At the rev-vdW-DF2 level, Al(CH₃CH(CH₃)O)I* → AlI* + CH₃CH(CH₃)O* on the Al-terminated Al₃Ti(110) surface (remark: this method puts whole depositions too far uphill) shows a reaction energy E_rxn, non-interacting separate adsorbates of 0.53 eV.
At the DFT-r2SCAN level, a defect pair of a vacancy on the O sublattice and a Zn-on-Ga antisite (VO–ZnGa) in monoclinic IGZO (InGaZnO₄) in P2/m, monoclinic (with its cations ordered, in its lowest form at each charge) (remark: not checked against measurements) shows a lowest principal value of the elastic dipole tensor for q = +1, EF = E_VBM (positive = expansive) of 3.6 eV, an intermediate principal value of the elastic dipole tensor (positive = expansive) for charge state +1, Fermi level at the VBM of 4.4 eV and a largest elastic dipole eigenvalue at charge +1, Fermi energy at the valence-band maximum (positive if the lattice expands) of 7.6 eV.
According to RPBE//r2SCAN+rVV10, the ligand transfer F* + Hhfac → hfac* + HF, which hands hfac to a top In atom (originally bonded to 3 O and 3 F) on fluorine-terminated bixbyite-type In₂O₃(111) with a F surface density of 3.4 nm⁻² (1.78 nm² cell) (remark: not checked against measurements; the ligand ends on another atom) has a reaction energy ΔE = E(separated products) − E(separated reactants) of 0.65 eV.
According to PBEsol at r2SCAN's lattice, a defect pair of interstitial H and a Sn dopant on a Si site (Hᵢ–Sn_Si) in α-quartz silicon dioxide (charge +1, C1 symmetry) has a H-O bond distance at the defect site of 1.014 angstrom and a H···A distance (A = nearest acceptor faced by the defect H, here O) of 1.884 angstrom.